Compound & Symmetry & Case & Theory & Remark & Result \\
\hline
FeNiB & Pnma & - & PBEsol+DMFT & - & maximum PM-phase persistent d-shell moment 1.480 μB; max. instantaneous d moment 2.171 μB \\
WMoS2Se2 & P2/m & - & PBEsol+DMFT & - & maximum PM-phase persistent d-shell moment 0.000 μB; max. instantaneous d moment 1.728 μB \\
BaNiO3 & P63mc & - & PBEsol+DMFT & - & maximum PM-phase persistent d-shell moment 0.040 μB; max. instantaneous d moment 1.181 μB \\
CaCo2SiP & I4mm & (100)-oriented surface, 3.8 Å film & PBEsol+DMFT & - & maximum PM-phase persistent d-shell moment 0.324 μB; max. instantaneous d moment 1.381 μB; m*/m_band 1.495 \\
IrRh2Co2Ni3 intermetallic & Fmmm & - & PBEsol+DMFT & - & maximum PM-phase persistent d-shell moment 1.093 μB; max. instantaneous d moment 1.729 μB; m*/m_band 2.227 \\
B2 TiCo & - & - & PBEsol+DMFT & - & maximum PM-phase persistent d-shell moment 0.491 μB; max. instantaneous d moment 1.627 μB \\
NiCu3Al2 intermetallic & P3m1 & - & PBEsol+DMFT & - & maximum PM-phase persistent d-shell moment 0.292 μB; max. instantaneous d moment 1.012 μB \\
Pd2Ni2Zn3 intermetallic & R-3m & - & PBEsol+DMFT & - & maximum PM-phase persistent d-shell moment 0.151 μB; max. instantaneous d moment 0.941 μB; m*/m_band 1.468 \\
alpha-TiAu & - & Bi incorporated on the Au sublattice (BiAu), 25% Bi & PBEsol+DMFT & - & maximum PM-phase persistent d-shell moment 0.376 μB; max. instantaneous d moment 1.708 μB \\
cubic BaFeO3 & Pm-3m & Se substituting for O, 16.7% Se & PBEsol+DMFT & - & maximum PM-phase persistent d-shell moment 4.001 μB; max. instantaneous d moment 4.116 μB \\
magnesium cobalt gallium carbide (MgCo6GaC2) & Fm-3m & neutral Ga vacancy (VGa), 40-atom cell & PBEsol+DMFT & - & maximum PM-phase persistent d-shell moment 0.450 μB; max. instantaneous d moment 1.471 μB \\
CoPd intermetallic & P3m1 & - & PBEsol+DMFT & - & maximum PM-phase persistent d-shell moment 1.397 μB; max. instantaneous d moment 1.854 μB \\
titanium tungsten platinum silicide (TiWPt2Si4) & P4/mmm & - & PBEsol+DMFT & - & maximum PM-phase persistent d-shell moment 0.160 μB; max. instantaneous d moment 1.636 μB \\
V2MoCo intermetallic & Fm-3m & Ti incorporated on the vanadium sublattice (Ti_{V}), 1 in 16 & PBEsol+DMFT & - & maximum PM-phase persistent d-shell moment 0.466 μB; max. instantaneous d moment 1.853 μB \\
tetragonal Nb4N3 & - & - & PBEsol+DMFT & - & maximum PM-phase persistent d-shell moment 0.075 μB; max. instantaneous d moment 1.631 μB \\
VFe2Pt9 intermetallic & P4/mmm & - & PBEsol+DMFT & - & maximum PM-phase persistent d-shell moment 2.871 μB; max. instantaneous d moment 3.008 μB \\
niobium tungsten oxide (Nb3WO6) & P1 & neutral O vacancy (VO) (site 1 of 2), 30-atom cell & PBEsol+DMFT & doubtful: the cells may differ in a second way, such as a distortion that only some of them made, so their differences needn't come from the stated change & maximum PM-phase persistent d-shell moment 0.220 μB; max. instantaneous d moment 1.586 μB \\
vanadium bismuth oxide (VBiO3) & Pnma & (100)-oriented surface, 5.6 Å film & PBEsol+DMFT & - & maximum PM-phase persistent d-shell moment 1.849 μB; max. instantaneous d moment 2.149 μB \\
Rh7Ni intermetallic & Fm-3m & Cu incorporated on the Ni sublattice (CuNi), 1 in 4 & PBEsol+DMFT & - & maximum PM-phase persistent d-shell moment 0.388 μB; max. instantaneous d moment 1.321 μB \\
La5CoAu2 intermetallic & Pbam & (010)-oriented surface, 18.6 Å film & PBEsol+DMFT & - & maximum PM-phase persistent d-shell moment 0.050 μB; max. instantaneous d moment 1.410 μB; m*/m_band 1.014 \\
MnFe4Co & P3m1 & - & PBEsol+DMFT & - & maximum PM-phase persistent d-shell moment 0.450 μB; max. instantaneous d moment 2.035 μB; m*/m_band 1.566 \\
RuCoNiAl & - & (100) film, about 7 Å thick, with Ir for the outermost Al & PBEsol+DMFT & - & maximum PM-phase persistent d-shell moment 1.334 μB; max. instantaneous d moment 1.790 μB; m*/m_band 2.049 \\
orthorhombic copper germanate & Pmma & Fe incorporated on the Ge sublattice (FeGe), 1 in 6 & PBEsol+DMFT & not the ground state & maximum PM-phase persistent d-shell moment 4.383 μB; max. instantaneous d moment 4.460 μB \\
FeIr3 intermetallic & P4/mmm & - & PBEsol+DMFT & - & maximum PM-phase persistent d-shell moment 0.867 μB; max. instantaneous d moment 2.055 μB \\